Simulation summary

At the r2SCAN+U level, AgF₅Mn (C2/c) shows an Ag atomic magnetic moment μ(Ag) of -0.30 Bohr magnetons and a Mn atomic magnetic moment μ(Mn) of 2.92 Bohr magnetons.
At the r2SCAN level, SrTiN2 (P4/nmm) shows a bulk modulus B of 131 GPa.
According to r2SCAN+rVV10, CsPrS₂ (P6₃/mmc) has a formation energy of -2.12 eV/atom.
At the r2SCAN level, Sr2GeO4 (I4/mmm) shows a principal EFG component V_zz at the Sr site of -2.07 ×10²¹ V/m², a quadrupole asymmetry parameter for strontium of 0.00, a magnitude of e²qQ/h at the Sr site of 15.3 MHz, a highest zero-field quadrupole resonance frequency of the Sr nuclei of 2.55 MHz, a principal EFG component V_zz at the Ge site of -7.51 ×10²¹ V/m² and a quadrupole asymmetry parameter for germanium of 0.00.
According to r2SCAN, AuGa₂Ti (P4/mmm) has a n(Ti 3d) per atom summed over filled states of 3.0, a Ti 3d-band center vs. E_F (occupied states) of -1.72 eV, a n(Au 5d) per atom summed over filled states of 9.5, an Au 5d-band center vs. E_F (occupied states) of -5.41 eV, a n(Ga 4s) per atom summed over filled states of 1.2 and a Ga 4s-band center vs. E_F (occupied states) of -6.78 eV.
At the r2SCAN level, Ir₄Sn₄Sr₃ (I4̄3m) shows a rigidity modulus of 36.5 GPa, a Young's modulus (Y) of 98.1 GPa, a Poisson's ratio ν of 0.34, a D_calc of 9.37 g/cm³, a bulk modulus of 104 GPa and a universal anisotropy of 0.06.
According to r2SCAN+rVV10, Br₂Pb₃Po₂ (C2/m) has a formation energy of -0.60 eV/atom.
At the r2SCAN+rVV10 level, AlGaIn₂Te₄ (C2) (remark: elastically unstable) shows a D_calc of 5.35 g/cm³.
According to r2SCAN, AsCr₂Ni₉ (P1̄) has a formation energy of 0.00 eV/atom.
According to r2SCAN+rVV10, PtC₁₀N₂H₈Cl₂F₂ (P1̄) has a cohesive energy with SOC of 4.89 eV/atom.
According to r2SCAN+U, Cl₆HgIn₂Np (R3) has a n(Hg 5d) per atom summed over filled states of 10, a barycentre of the filled part of the Hg 5d band referenced to the valence band edge E_v of -4.37 eV, a n(In 5s) per atom summed over filled states of 1.9, a barycentre of the filled part of the In 5s band referenced to the valence band edge E_v of -2.06 eV, a n(In 5p) per atom summed over filled states of 0.7 and a n(Np 6d) per atom summed over filled states of 2.1.
At the r2SCAN level, lanthanum tantalum oxynitride (P1) shows a shortest Ta–N distance of 1.91 Å, a shortest Ta–O distance of 2.08 Å, a shortest La–O distance of 2.39 Å and a shortest La–N distance of 2.48 Å.